Calculated properties

rev-vdW-DF2 gives AsOF (P2_1/c) (remark: doubtful) a mean distance to the nearest neighbour of 1.816 Å and a lattice constant a of 5.024 Å.
r2SCAN meta-GGA predicts that InN (F-43m) (sheared by +2.25% between the [110] and [001] axes) has a mean distance to the nearest neighbour of 2.160 Å, a shortest distance from In to its first shell of neighbours of 2.160 Å and a longest distance from In to its first shell of neighbours of 2.170 Å.
DFT (PBEsol) gives Pd4PtSe (C2/m) (on the lattice of Pd4PtTe) a mean distance to the nearest neighbour of 2.727 Å and a mean distance from the Se site to its 12 nearest neighbours of 2.815 Å.
r2SCAN meta-GGA predicts that ZrPd2Si3 (I4/mmm) (lattice fixed to that of ZrNi2Si3) has a mean distance to the nearest neighbour of 2.328 Å and a mean distance from the Pd site to its first shell of neighbours of 2.272 Å.
r2SCAN meta-GGA predicts that WAu3 (Pmmn) ([010] axis strained by +1.5%, remaining dimensions unchanged) has a mean distance to the nearest neighbour of 2.772 Å, a shortest distance from W to its first shell of neighbours of 2.788 Å and a longest distance from W to its first shell of neighbours of 3.054 Å.
DFT (PBEsol) gives Cu2MnGa (Fm-3m) (collinear uudd ordering) a mean distance to the nearest neighbour of 2.533 Å.
r2SCAN meta-GGA gives AuCd-type MoPt ([100] axis strained by +1%, remaining dimensions unchanged) a mean distance to the nearest neighbour of 2.729 Å, a shortest distance from Pt to its first shell of neighbours of 2.729 Å and a longest distance from Pt to its first shell of neighbours of 2.830 Å.
r2SCAN meta-GGA predicts that InPbSb (P6_3mc) (lattice fixed to that of InSnSb) has a mean distance to the nearest neighbour of 3.018 Å and a mean distance from the Pb site to its 6 nearest neighbours of 3.173 Å.
HSE06 hybrid DFT gives Cd4MgHgBe2Te8 (Imm2) (sheared by +2.4% between the [001] and [010] axes) a mean distance to the nearest neighbour of 2.635 Å, a shortest distance from Te to its first shell of neighbours of 2.474 Å and a longest distance from Te to its first shell of neighbours of 2.876 Å.
r2SCAN meta-GGA gives ScHfCoNi (F-43m) (sheared by +2.25% between the [001] and [110] axes) a mean distance to the nearest neighbour of 2.684 Å, a shortest distance from Sc to its first shell of neighbours of 2.684 Å and a longest distance from Sc to its first shell of neighbours of 2.743 Å.
DFT (PBEsol) predicts that ZnSb2O6 (C2) (lattice fixed to that of ZnV2O6) (remark: doubtful) has a mean distance to the nearest neighbour of 1.902 Å and a mean distance from the Sb site to its 2 nearest neighbours of 1.873 Å.
r2SCAN meta-GGA gives Rh4Zn3As (I4/mmm) (on the lattice of Rh4Zn3Sb) a mean distance to the nearest neighbour of 2.611 Å and a mean distance from the As site to its 8 nearest neighbours of 2.605 Å.
DFT (PBEsol) gives Fe7Sn (I4/mmm) ([001] axis strained by -3%, remaining dimensions unchanged) a mean distance to the nearest neighbour of 2.441 Å, a shortest distance from Sn to its first shell of neighbours of 2.548 Å and a longest distance from Sn to its first shell of neighbours of 2.886 Å.
r2SCAN meta-GGA gives CaRhCl6 (R-3) (+3.38% shear strain between [0001] and [11-20]) a mean distance to the nearest neighbour of 2.374 Å, a shortest distance from Rh to its first shell of neighbours of 2.321 Å and a longest distance from Rh to its first shell of neighbours of 2.328 Å.
r2SCAN meta-GGA predicts that Sc2Au2Zn3 (C2/m) ((100)-plane biaxial strain: +2.4%, cell clamped out of plane) has a mean distance to the nearest neighbour of 2.667 Å, a shortest distance from Zn to its first shell of neighbours of 2.496 Å and a longest distance from Zn to its first shell of neighbours of 2.753 Å.
rev-vdW-DF2 predicts that Li2Al2Se3Te (Pm) (lattice fixed to that of In2Al2Se3Te) has a mean distance to the nearest neighbour of 2.430 Å and a mean distance from the Li site to its 4 nearest neighbours of 2.918 Å.
r2SCAN meta-GGA predicts that AlV4Mo5 (P4/mmm) (lattice fixed to that of AlNb4Mo5) has a mean distance to the nearest neighbour of 2.753 Å and a mean distance from the V site to its first shell of neighbours of 2.885 Å.
HSE06+D3 gives Ge3As2Sb (C2/m) ((001)-plane biaxial strain: +3%, cell clamped out of plane) a mean distance to the nearest neighbour of 2.492 Å, a shortest distance from Ge to its first shell of neighbours of 2.447 Å and a longest distance from Ge to its first shell of neighbours of 2.668 Å.
r2SCAN meta-GGA gives HfCuSiAs (P4/nmm) (+0.75% shear strain between [001] and [100]) a mean distance to the nearest neighbour of 2.572 Å, a shortest distance from Cu to its first shell of neighbours of 2.498 Å and a longest distance from Cu to its first shell of neighbours of 2.567 Å.
r2SCAN meta-GGA predicts that Zr4P3O (Cmmm) (sheared by +1.2% between the [001] and [010] axes) has a mean distance to the nearest neighbour of 2.501 Å, a shortest distance from O to its first shell of neighbours of 2.408 Å and a longest distance from O to its first shell of neighbours of 2.510 Å.
r2SCAN meta-GGA gives H-phase Ti2AlC ([1-100] axis strained by -3%, remaining dimensions unchanged) a mean distance to the nearest neighbour of 2.266 Å, a shortest distance from C to its first shell of neighbours of 2.068 Å and a longest distance from C to its first shell of neighbours of 2.095 Å.
r2SCAN meta-GGA gives Cd2SnS2Te (P3m1) (on the lattice of Pb2SnS2Te) a mean distance to the nearest neighbour of 2.695 Å and a mean distance from the Cd site to its 6 nearest neighbours of 3.090 Å.
r²SCAN+rVV10 predicts that HfSnPt2S8 (P2/m) (+2% biaxial strain in the (001) plane, other dimensions held) has a mean distance to the nearest neighbour of 2.485 Å, a shortest distance from Hf to its first shell of neighbours of 2.547 Å and a longest distance from Hf to its first shell of neighbours of 2.585 Å.
r²SCAN+rVV10 predicts that GeSbTe3 (P2_1/m) (sheared by +1.5% between the [010] and [100] axes) has a mean distance to the nearest neighbour of 2.875 Å, a shortest distance from Ge to its first shell of neighbours of 2.762 Å and a longest distance from Ge to its first shell of neighbours of 3.145 Å.
r2SCAN meta-GGA predicts that Cu2PbSe2Te (Imm2) (lattice fixed to that of Cu2GeSe2Te) has a mean distance to the nearest neighbour of 2.403 Å and a mean distance from the Pb site to its 4 nearest neighbours of 2.762 Å.
HSE06 hybrid DFT predicts that Cs2BaPb2Te4 (C2/m) (sheared by +2.4% between the [001] and [010] axes) has a mean distance to the nearest neighbour of 3.238 Å, a shortest distance from Ba to its first shell of neighbours of 3.472 Å and a longest distance from Ba to its first shell of neighbours of 3.517 Å.
r2SCAN meta-GGA gives Au2CdTe2 (P2_1/m) (lattice fixed to that of In2CdTe2) a mean distance to the nearest neighbour of 2.751 Å and a mean distance from the Au site to its first shell of neighbours of 3.193 Å.
DFT (PBEsol) predicts that WV3C2N2 (P-6m2) (lattice fixed to that of CrV3C2N2) has a mean distance to the nearest neighbour of 2.049 Å and a mean distance from the W site to its 6 nearest neighbours of 2.081 Å.
r2SCAN meta-GGA predicts that tetragonal perovskite BaTiO3 (sheared by +5.4% between the [100] and [001] axes) has a mean distance to the nearest neighbour of 2.065 Å, a shortest distance from O to its first shell of neighbours of 1.844 Å and a longest distance from O to its first shell of neighbours of 2.112 Å.
r2SCAN meta-GGA gives Au4Mg3 (Immm) (lattice fixed to that of Au4Ag3) a mean distance to the nearest neighbour of 2.849 Å and a mean distance from the Mg site to its 12 nearest neighbours of 2.913 Å.
DFT (PBEsol) predicts that Cd3STe2 (P1) (lattice fixed to that of Hg3STe2) has a mean distance to the nearest neighbour of 2.659 Å.
DFT (PBEsol) gives MgZr2Pt9 (P4/mmm) (lattice fixed to that of MgTi2Pt9) a mean distance to the nearest neighbour of 2.741 Å and a mean distance from the Zr site to its 12 nearest neighbours of 2.767 Å.